Computed values

Formula; Symmetry; System; Method; Remark; Result
ordered LuScAs1.5P0.5; I4/mmm, no. 139; -; PBE; -; calculated band gap 0.00 eV
InAl3As4; Cm; (010) surface, 6.1 Å film; HSE06@PBE; -; electron affinity 4.71 eV
ThHg2; P63/mmc; (11-20) surface, 7.2 Å film; r2SCAN; -; "mean distance to the nearest neighbour 3.059 Å; distance between the film's outermost nuclei 5.439 Å; shortest distance between two atoms 2.955 Å"
ordered NbW0.5Mo0.5Se4; Pmm2, no. 25; Cl substituting for Se (site 2 of 4), 1 in 16; r2SCAN+rVV10; -; "lattice constant a 3.372 Å; lattice constant b 13.02 Å; lattice constant c 5.840 Å; mean distance from the doped site to its 3 nearest neighbours 2.576 Å; change in volume per atom -0.583 %"
GeSb2Te4(10-11) slab; R-3m, no. 166; 7.6 Å film; LDA; -; density of states within about 0.2 eV of the Fermi level 0.537 states/eV per atom
Si2CN4(100) slab; Aea2, no. 41; 5.5 Å film; PBE; -; calculated band gap 3.53 eV
Mo3ReTe8; Pmm2, no. 25; -; r2SCAN+rVV10; -; "lattice constant a 3.499 Å; lattice constant b 14.27 Å; lattice constant c 6.155 Å"
MgCuAl2(001) slab; Cmcm, no. 63; 3.5 Å film; r2SCAN; doubtful: it includes the strain energy of another functional's geometry; surface energy 1.58 J/m²
MoCoNiCu(100) slab; I-4m2, no. 119; 3.6 Å film; PBE; -; work function 4.53 eV
Cu2GaScO4; P-3m1, no. 164; neutral vacant Ga site, 32-atom cell; PBEsol; -; "net spin moment of the cell 3 μB; largest spin moment on one atom 0.224 μB"
PdCoSi4; P4/mmm, no. 123; Cu substituting for Pd, 1 in 4; LAK; doubtful: it includes the strain energy of another functional's geometry; substitution energy 1.05 eV
RuPd2NiGe2; P-4m2; (001) surface, 12.8 Å film; LDA; -; work function 5.03 eV